Calculated properties

At the LDA level, the (11-20) AlYMgGe2 surface (P3m1, trigonal) (4.2 Å thick layer) shows an electron affinity of 3.79 eV.
At the r²SCAN+D3(BJ) level, a two-dimensional crystal of HfTeSe4 (P2/m, monoclinic) (3-layer slab) shows a mean distance to the nearest neighbour of 2.697 Å, a height between the outermost atoms of 15.54 Å and a mean spacing of the layers of 6.173 Å.
According to PBEsol+SOC, the (110) Al2Co3Mo surface (P4/mmm, tetragonal) (3.9 Å thick layer) has a density of states within about 0.2 eV of the Fermi level of 1.220 states/eV per atom and a largest orbital moment on one atom, in size of 0.098 μB.
At the SOGGA level, a Cu_i^{×} center in CrCuSrS3 (P21/m, monoclinic) (vs. pure elements, 24 atoms/cell) (remark: doubtful: it includes the strain energy of another functional's geometry) shows a formation energy of 1.40 eV.